Ru(CH3NC(CH3)NCH2)/Ru(10-15) by rev-vdW-DF2 → shortest bond from adsorbate Ru to surface Ru 2.47 Å, shortest bond from adsorbate C to surface Ru 2.13 Å, shortest bond from adsorbate N to surface Ru 2.05 Å, longest C-N bond length within the adsorbate 1.46 Å, C-C bond length within the adsorbate 1.50 Å, Ru-N bond length within the adsorbate 2.00 Å